DFT results

## indiffusion of atomic oxygen at the aluminum/iridium-terminated IrAl(110) surface, 2.0 O/nm², most stable surface site → most stable subsurface site within the top 2.15 Å
RPBE + harmonic transition-state theory on rescaled rev-vdW-DF2 geometries and vibrations results
remark: not checked against measurements
common logarithm of the first-order rate constant (s⁻¹) at 200 °C: -26.7
common logarithm of the first-order rate constant (s⁻¹) at 300 °C: -19.7
common logarithm of the first-order rate constant (s⁻¹) at 400 °C: -14.8

## splitting of a free AlH2(NH2) molecule into neutral AlH(NH2) and H fragments
ωB97M-V//ωB97X-D3(BJ) results
remark: not checked against measurements
ΔE_diss(0 K): 3.72 eV

## gas-phase dissociative ionization e⁻ + allyl → CH2CHCH⁺ (rearranged) + H + 2 e⁻, parent molecule: allyl radical
PBE0-D3(BJ)//ωB97X-D3(BJ) results
remark: not checked against measurements
thermodynamic threshold energy at 0 K: 11.88 eV

## rock salt AlN with Ca on 16.7% of the cation sites and Ti on 16.7% of the cation sites, stress-free, one quasi-random Al32Ca8Ti8N48 cell
r2SCAN+rVV10 results
remark: this method missed its lab check
total energy difference with respect to the wurtzite phase: 239.5 meV per formula unit

## polar o-ZrO2 co-doped on the cation sublattice with Zn (3.12%) and W (3.12%), zero stress, one Zr30ZnWO64 special quasirandom structure (SQS)
HSE results
remark: not checked against measurements
bulk modulus (Voigt–Reuss–Hill average): 181 GPa
G_H: 99 GPa

## Ge(100)-(2×1), with one H on each dimer atom, SiH4 adsorbed, 1.28 nm² cell, gas at 10 Pa
transition-state theory on r2SCAN+rVV10 results
remark: not checked against measurements
log10 of the equilibrium fractional coverage of the molecular (non-dissociated) precursor state at 250 °C, ignoring its reactions: -8.3

## amorphous In-Ga-Zn-O (In:Ga:Zn = 2:1:1), O atom (neighbours Ga at 2.04 Å (which has 5 O), In at 2.16 Å (4 O), In at 2.17 Å (7 O), In at 2.32 Å (6 O); 2.62 Å from the defect) at an O vacancy (charge +1; the missing O was bonded to 3 In and 1 Zn; nearest metals In at 1.9 Å, Zn at 2.2 Å, In at 2.3 Å, In at 2.4 Å and Ga at 3.3 Å)
LAK on r2SCAN geometries results
remark: not checked against measurements; a learned potential made the glass; this form is never the stable one in HSE06
Fermi contact coupling A_iso of ¹⁷O: -83.0 MHz
smallest-magnitude principal value of the ¹⁷O hyperfine tensor: -66.0 MHz
intermediate-magnitude principal value of the ¹⁷O hyperfine tensor: -67.0 MHz
oxygen-17 principal hyperfine parameter A of largest magnitude: -117 MHz

## zinc-blende GaAs in F-43m, O on As's site, neutral, 1 unpaired electron, O relaxed off the site
HSE results
O self-force constant along the softest principal axis: 3.0 eV/Å²
intermediate principal value of the onsite force-constant tensor Φ_ii of the oxygen atom: 10.4 eV/Å²
on-site force constant of O along the stiffest direction: 10.4 eV/Å²